Computed values

RPBE//r2SCAN+rVV10 run on hydroxylated α-Al2O3 (0001) with a bridging OH density of 15.3 nm⁻², reaction O-H* + Cu(hfac)(vtms) → O-Cu(vtms)* + Hhfac (first ligand exchange; vtms = vinyltrimethylsilane), cell area 1.37 nm² (remark: not checked against measurements) finished: E_ads before reaction (negative = bound) = 0.73 eV, E_rxn (non-interacting reactants to non-interacting products) = 1.29 eV, final-state energy with the by-product desorbed, referenced to the isolated reactants (best site found) = 1.15 eV, relative energy of the adsorbed product state before desorption (separated reactants = 0) = 1.95 eV, desorption energy of the gaseous byproduct = -0.66 eV
ωB97M-V//r2SCAN+rVV10 run on hydroxylated α-cristobalite SiO2(101) with 4.9 single silanols per nm², reaction O-AlMeCl* + OH → O-AlCl(OH)* + Me (ligand's substitution by a radical; following O-H* + AlMe2Cl → O-AlMeCl* + CH4; the grafted Al is bonded to one O and one OH of the surface), 1.63 nm² supercell (remark: not checked against measurements; the surface has already gained unpaired spins) finished: reactant adsorption energy (negative if bound) = -1.41 eV